DFT results

formula, symmetry, functional, result, experimental value
Al7MgP7Te, Pmc2_1, r2SCAN, mass density 2.65 g cm⁻³; decomposition energy (negative if stable) 50 meV per atom; energy of cohesion 4.04 eV per atom, -
CCaMn, P4_2/mmc, r2SCAN, mass density 3.42 g cm⁻³; decomposition energy (negative if stable) 211 meV per atom; energy of cohesion 4.25 eV per atom; D(E_F) 0.36 per eV per atom, -
Nb3Ni, Pm-3n, PBE, mass density 8.50 g cm⁻³; decomposition energy (negative if stable) 52 meV per atom; energy of cohesion 6.51 eV per atom; D(E_F) 1.08 per eV per atom, -
EuTiTaO6, P312, r2SCAN, mass density 6.86 g cm⁻³; decomposition energy (negative if stable) 38 meV per atom; energy of cohesion 6.79 eV per atom, -
Al3PSe3, Pmm2, r2SCAN, mass density 3.49 g cm⁻³; energy of cohesion 4.03 eV per atom, -
B3BeLi7N6, C2, r2SCAN+rVV10, mass density 1.84 g cm⁻³; decomposition energy (negative if stable) 80 meV per atom; energy of cohesion 4.66 eV per atom, -
Al4NiRh, R-3m, PBE, mass density 4.64 g cm⁻³; decomposition energy (negative if stable) 128 meV per atom; energy of cohesion 4.59 eV per atom; D(E_F) 0.47 per eV per atom, -
Co2MnGe, Fm-3m, r2SCAN, mass density 8.87 g cm⁻³; energy of cohesion 4.41 eV per atom; D(E_F) 0.311 per eV per atom, -
RuPt3, Pm-3m, r2SCAN, mass density 18.93 g cm⁻³; energy of cohesion 5.80 eV per atom; D(E_F) 0.959 per eV per atom, -
GaTeBr, P-3m1, r2SCAN+rVV10, mass density 4.72 g cm⁻³; decomposition energy (negative if stable) 36 meV per atom; energy of cohesion 2.97 eV per atom, GaTeBr (phase not stated): density 4.83 g/cm³
V2OF5, P1, r2SCAN+rVV10, mass density 3.72 g cm⁻³; decomposition energy (negative if stable) -2 meV per atom; energy of cohesion 5.33 eV per atom, -
Cs4FeTe2I2, Immm, r2SCAN+rVV10, mass density 4.48 g cm⁻³; decomposition energy (negative if stable) 46 meV per atom; energy of cohesion 3.02 eV per atom, -